## TeSe3O (P1), I substituting for Se (site 4 of 6), 1 in 18
CAM-B3LYP results
remark: doubtful: a hybrid seldom loses a moment, so this one has probably kept a false state from its start
computed widest DOS gap near the Fermi level E$_F$: 1.670 eV
computed occupied-unoccupied gap: 0.000 eV
total magnetic moment per cell: 0.000 Bohr magnetons
largest on-site spin moment: 0.000 Bohr magnetons

## NbRhCo$_4$ (F$\bar{4}$3m)
r²SCAN results
D(E) averaged from about 0.4 eV below to about 0.4 eV above E$_F$: 1.004 states/eV per atom
spin polarization near E$_F$: -59.64 %
largest on-site spin moment: 1.902 Bohr magnetons

## Ta$_3$Nb$_4$ (I4/mmm)
BEEF-vdW results
D(E) averaged from about 0.2 eV below to about 0.2 eV above E$_F$: 1.464 states/eV per atom

## Ba$_2$SrLu$_2$O$_5$Te (I4/mmm)
MACE-MPA-0 (machine-learned potential) results
Hill-averaged shear modulus G$_H$: 22.99 GPa
VRH Young's modulus: 62.10 GPa
maximum zone-centre phonon frequency ω$_{max}$ of the modelled cell: 672.2 cm-1
mixing energy relative to Sr$_3$Lu$_2$O$_5$Te and Ba$_3$Lu$_2$O$_5$Te in the P4/mmm structure: -10.68 meV per atom
Hill-averaged Poisson ratio: 0.351